orthorhombic Nb2O11Te3 [P21212] / r2SCAN / enthalpy of formation -1.87 eV per atom